1. pyrochlore Bi2Sn2O7 (Fd-3m): LAK computed band gap 3.35 eV [experiment: Bi2Sn2O7 (phase not stated): optical gap 2.79 eV (powder, direct-transition Tauc plot, UV-vis diffuse reflectance)]
2. In2SeS, sheet, +1.2% uniaxial strain along a shortest lattice vector: HSE06@PBE computed band gap 2.18 eV